| compound | case | functional | result |
|---|---|---|---|
| L12 Fe3Ni | (111) slab, 6.1 Å thin film | DFT-PBEsol | average nearest-neighbor distance 2.454 Å; separation of the film's two opposite outermost atomic planes 4.161 Å; minimum interatomic distance 2.445 Å |
| Cr2SSi2Te5 | atomically thin sheet | DFT-PBE | average nearest-neighbor distance 2.433 Å; vertical distance between the top and bottom atoms 3.566 Å; a 6.651 Å; cell parameter along the b axis 11.62 Å; mean Te–neighbor distance (3 nearest neighbors) 2.707 Å; mean S–neighbor distance (3 nearest neighbors) 2.380 Å |